Calculated properties

r2SCAN gives a Ga atom (bonded to 4 O; 3.21 Å from the defect) at interstitial H (charge +1; as a hydroxyl; nearest metals Zn at 2.3 Å, Zn at 2.3 Å, Zn at 2.5 Å, In at 2.6 Å and Ga at 2.9 Å) in amorphous InGaZnO4 (remark: not checked against measurements; a learned potential made the glass; without the cell's charged background, about 0.2 eV higher per unit of positive charge; with the core hole its sign may differ) a Ga 1s BE shift (initial state only) vs. mean Ga BE of the defect-free film of 0.09 eV and a defect-induced initial-state shift in the Ga 1s binding energy of the same atom of 0.10 eV.